{"formula": "ordered Mg₀.₂Hg₀.₈Se₀.₄Te₀.₆", "sg": "R3m, no. 160", "xc": "DFT (r2SCAN)", "density [g/cm³]": 6.938, "mean nearest-neighbor separation [Å]": 2.744, "a-axis length [Å]": 4.530, "lattice parameter c [Å]": 55.24, "average Hg-site bond length (4 nearest neighbors) [Å]": 2.770}